formula & space group & case & functional & remark & result \\
\hline
CHCHCHCHC/Ir(211) adsorption system & - & - & RPBE//rev-vdW-DF2 & the same calculation in rev-vdW-DF2 missed its lab check & formation energy (against CH4(g) and H2(g)) 5.62 eV \\
Al(N(CH3)2)I* on Al/Sc-terminated Al3Sc(111) & - & - & r2SCAN+rVV10//rev-vdW-DF2 & the same calculation in rev-vdW-DF2 missed its lab check & formation energy (against Al(s), CH4(g), NH3(g), HI(g) and H2(g)) -0.76 eV \\
CH3CNC/Ru(10-15) adsorption system & - & - & r2SCAN+rVV10//rev-vdW-DF2 & the same calculation in rev-vdW-DF2 missed its lab check & formation energy (against CH4(g), NH3(g) and H2(g)) 3.04 eV \\
CH3CHCH3/W(110) adsorption system & - & - & rev-vdW-DF2 & this method missed its lab check & formation energy (against CH4(g) and H2(g)) 1.24 eV \\
Al(C2H5)(acac) on Al/Ir-terminated IrAl(110) & - & acac: acetylacetonate & optB88-vdW//rev-vdW-DF2 & the same calculation in rev-vdW-DF2 missed its lab check & formation energy (against Al(s), CH4(g), H2O(g) and H2(g)) 2.14 eV \\
interstitial molecular N2 in amorphous In-Ga-Zn-O with In:Ga:Zn of 2:3:1 & - & cavity-adjacent position occupied in the 0 charge state by molecular N2, both N atoms uncoordinated by metal, εF at the CBM, chemical potential taken from N2 gas & HSE06 (relaxed in HSE06) & a learned potential made the glass; not checked against measurements; without dispersion; one site in one model & formation energy (charge 0) 1.43 eV \\
MoN & Pnma & neutral Mo vacancy, rich limits set by the pure elements or spontaneous vacancies, ignoring other compounds & PBEsol on r2SCAN geometries & not checked against measurements; the perfect host can distort, which makes this less sure & formation energy (Mo-rich) 1.07 eV; formation energy (N-rich) 0.00 eV \\
Si-terminated IrSi(011) slab (axes b < a < c) carrying adsorbed IrH(PF3)2 & - & - & r2SCAN+rVV10//rev-vdW-DF2 & the same calculation in rev-vdW-DF2 missed its lab check & formation energy (against Ir(s), HF(g), PH3(g) and H2(g)) -6.96 eV \\
H interstitial defect in a low-density amorphous InGaZnO4 network (4.75 g cm⁻³) & - & averaged over 4 sites with the hydroxyl O coordinated by 1 Ga and 1 Zn, EF at the CBM, referenced to ½H2 & DFT-HSE06 & a learned potential made the glass; not checked against measurements & formation energy (charge +1) -0.57 eV \\
Cl on O's site in amorphous In-Ga-Zn oxide (In:Ga:Zn = 3:1:1) & - & at an O site originally bonded to In at 2.06 Å, In at 2.06 Å, In at 2.17 Å, Fermi level at the conduction band minimum, against ½Cl2 and ½O2 & DFT-r2SCAN & a learned potential made the glass; not checked against measurements; one site in one model; includes a lasting rearrangement of the glass & formation energy (charge -1) 2.29 eV \\
SiH2N(CH3)2 adsorbed on Ru/Si-terminated CsCl-type RuSi(110) & - & - & rev-vdW-DF2 & this method missed its lab check & formation energy (against CH4(g), NH3(g), SiH4(g) and H2(g)) -0.33 eV \\
interstitial O in amorphous In-Ga oxide (In:Ga = 2:1) & - & at a site where it rests at charge 0 as a peroxide ion, with O bonded to In at 2.26 Å, In at 2.35 Å, and O bonded to Ga at 1.93 Å, In at 2.21 Å, In at 2.40 Å, Fermi level at the conduction band minimum, against ½O2 & DFT-HSE06 & a learned potential made the glass; not checked against measurements, and a related check on crystals missed; one site in one model & formation energy (charge 0) 1.25 eV \\
SiF2I adsorption on Si-terminated MnP-type RhSi(011), axes ordered b < a < c & - & - & r2SCAN+rVV10//rev-vdW-DF2 & the same calculation in rev-vdW-DF2 missed its lab check; some starts fell apart, so it may be short-lived & formation energy (against HF(g), SiH4(g), HI(g) and H2(g)) -4.86 eV \\
AlBrI adsorbed on Al-terminated γ-TiAl(110) & - & - & RPBE//rev-vdW-DF2 & the same calculation in rev-vdW-DF2 missed its lab check & formation energy (against Al(s), HBr(g), HI(g) and H2(g)) -3.02 eV \\
PF adsorbed on the Si-terminated CoSi2(111) surface & - & - & rev-vdW-DF2 & this method missed its lab check & formation energy (against HF(g), PH3(g) and H2(g)) -1.04 eV \\
an interstitial O2 molecule in amorphous Ga2O3 & - & at a site beside a void where it rests at charge 0 as a triplet O2 molecule, with O bonded to no metal, and O bonded to no metal, Fermi level at the conduction band minimum, against O2 gas & HISS & a learned potential made the glass; not checked against measurements, and a related check on crystals missed; without dispersion; one site in one model & formation energy (charge 0) 1.00 eV; formation energy (charge -1) 0.22 eV; formation energy (charge -2) -1.99 eV \\